α-aluminium oxide (R-3c, #167), F–vacancy defect pair (F_O–V_O), charge +1, atom: F with 4 Al at 1.92 to 2.17 Å, part of the defect | r2SCAN ΔSCF (remark: such values missed their lab check, which had only other elements) | core-level F 1s binding-energy shift (relative to F on O's site at charge +1): -0.25 eV | initial-state part of the F 1s shift (relative to F on O's site at charge +1): -0.10 eV | final-state (screening) part of the F 1s shift (relative to F on O's site at charge +1): -0.15 eV
(OH + H)/Si(100)-(2×1) (one pair per dimer, all OH on one side of the row), F atom (bonded to Si of the surface) of reacted NF3 (split into N (on Si) and 3 × F (on Si)), adsorbed at a surface density of 0.85 × 10¹⁴ per cm² | PBEsol ΔSCF on r2SCAN+rVV10 geometries (remark: not checked against measurements; other products may be lower) | core-level F 1s binding-energy shift (relative to F bonded to N in gaseous NF3): -4.98 eV